## tetragonal CuHfY in P4/nmm
HSE results
formation energy from the elements: -0.08 eV atom⁻¹

## tetragonal RbLi2PS4 in I-42m
r2SCAN+SOC results
formation energy from the elements: -1.13 eV atom⁻¹